crystal, symmetry, case, measured, method, remark, result
TaNb4N5, Amm2, "F-for-N substitution (F_{N}) (site 3 of 5), 20% F-doped", -, LDA, -, average DOS within approximately ±0.4 eV of the Fermi level 0.319 states/eV per atom
lanthanum hexaboride (LaB6), Pm-3m, -, a = 4.15 Å (D2_1 (CaB6 type)), r²SCAN, -, cell parameter a 4.152 Å
Li2TaNbO6, R3, -, -, GW (G0W0@PBEsol), -, calculated VBM–CBM gap 5.18 eV
NaLi5, P-62m, -, -, PBEsol, -, ρλ perpendicular to the c-axis 11.31 10⁻¹⁶ Ω m²; (ρλ)_c 10.92 10⁻¹⁶ Ω m²; mixing energy relative to Na and Li in the P63/mmc structure 30.88 meV per atom
cubic cesium hexafluoroaluminate, -, "(110)-oriented surface, 13.0 Å thin film", -, r2SCAN+rVV10, -, IP 6.85 eV
Ga4TeSe3, P3m1, "P-for-Se substitution (P_{Se}) (site 2 of 3), substitution level 1/12", -, RPBE+D3, doubtful: it includes the strain energy of another functional's geometry, substitution energy 1.38 eV
rock salt hafnium carbide, -, -, -, r²SCAN, -, volume 12.5 A^3/atom
B2 HfRu, -, "(110)-oriented surface, 9.1 Å thin film", -, r²SCAN, -, vacuum work function 4.45 eV
boron nitride (BN), Fmm2, -, "BN (hexagonal (α-BN), P63/mmc): band gap 6.0 eV (approximate)", rev-vdW-DF2, -, calculated VBM–CBM gap 3.38 eV
AlGaCl6, -, "Pb substituting for Ga in a sheet, 1 in 4", -, PBEsol, -, conduction band minimum below the vacuum level 6.56 eV
Ti6CN5, C2/m, -, -, LDA, -, average DOS within approximately ±0.4 eV of the Fermi level 0.382 states/eV per atom
Rb2KAsClF5, I4mm, -, -, PBEsol, doubtful: the cell and its end members may not have kept one structure, energy relative to the composition-weighted average of Rb2KAsF6 and Rb2KAsCl6 in their Fm-3m forms -24.72 meV per atom
CaNiGeH, P4/nmm, "(100)-oriented surface, 7.9 Å thin film", -, PBE, doubtful: it includes the strain energy of another functional's geometry, surface energy per unit area 0.93 J/m^2
SnMoO5, P21/m, "two-dimensional structure, 2 monolayers", -, HSE06@PBE, -, conduction band minimum below the vacuum level 5.38 eV
C54 titanium disilicide, -, "(001)-oriented surface, 4.3 Å thin film", -, SevenNet-l3i5 (machine-learned potential), -, surface energy per unit area 1.66 J/m^2
InGa3Al2Sb6, P3m1, "Zn-for-Ga substitution (Zn_{Ga}) (site 3 of 3), substitution level 1/9", -, PBEsol, -, cell parameter a 4.375 Å; lattice constant c 21.45 Å; average nearest-neighbor distance at the 4-coordinate dopant site 2.616 Å; ΔV/V (per-atom volumes) -0.796 %
Rb2BrI, P4/mmm, "(110)-oriented surface, 17.7 Å thin film", -, HSE06@PBE, -, calculated VBM–CBM gap 5.01 eV
MnFeNi2, P4/mmm, -, -, PBE, -, volume 11.8 A^3/atom
titanium dioxide(B), C2/m, "(100)-oriented surface, 17.6 Å thin film", TiO2 (phase not stated): ionisation energy 7.3 eV, PBE, -, IP 7.45 eV
AlGa3P4, P-43m, -, -, PBE0, -, calculated VBM–CBM gap 2.92 eV
corundum-type indium oxide, -, "neutral vacancy on the O sublattice (V_{O}), in the oxygen-rich limit, using a cell of 30 atoms", -, PBE+D3, doubtful: it includes the strain energy of another functional's geometry, ΔEf 3.57 eV
indium phosphide (InP), -, "(110)-cut slab, ≈8-Å-thick layer", -, PW91, -, IP 5.29 eV
ScGa3Al2N6, P3m1, "neutral Sc antisite on the Al site (Sc_{Al}) (site 2 of 2), 36-atom cell, μi = μi(pure element)", -, LDA, -, ΔEf -0.39 eV
lithium hexafluoroferrate (Li3FeF6), P-31m, "neutral vacancy on the F sublattice (V_{F}), 30 atoms per supercell", -, vdW-DF-C09, -, cell spin magnetic moment 14 μB; highest spin moment of any atom 4.057 μB
wurtzite cadmium sulfide, -, "(11-20)-oriented surface, 8.4 Å thin film", -, PBE, -, surface energy per unit area 0.32 J/m^2
Ti3CoPd2Ge3, Amm2, -, -, r²SCAN, -, volume 14.9 A^3/atom
CdPbO2, P21/m, "(010) surface, 8.0 Å film", -, SCAN, -, conduction band minimum below the vacuum level 2.99 eV
Al2O3, R3m, "(11-20) surface, 4.5 Å film", Al2O3 (phase not stated): electron affinity 1 eV, PBEsol, -, conduction band minimum below the vacuum level 3.55 eV
SrNi2Ge2, I4/mmm, "(100)-oriented surface, 4.1 Å thin film", -, PBE, doubtful: it includes the strain energy of another functional's geometry, surface energy per unit area 0.94 J/m^2
In2GaAl3N6, Cm, "neutral Ga antisite on the In site (Ga_{In}) (site 1 of 2), 36-atom cell, μi = μi(pure element)", -, MACE-MPA-0+D3(BJ) (machine-learned potential), -, ΔEf -1.37 eV
KSn2Cl5, I4/mcm, -, -, PBE, -, enthalpy of formation -1.31 eV atom⁻¹
InGa2Al3P6, Cm, "Si-for-Ga substitution (Si_{Ga}) (site 2 of 2), substitution level 1/6", -, PBEsol, -, calculated widest gap in the density of states around EF 1.236 eV; calculated E_LUMO − E_HOMO 0.000 eV